DFT results

PET-OMat-S (machine-learned potential) predicts that Ge5Si7 (Cm) has an energy of formation of 0.0 eV/atom.

MACE-MPA-0+D3(BJ) (machine-learned potential) gives ordered Mg0.5Zn0.5O (Pmc21) an energy of formation of -2.2 eV/atom.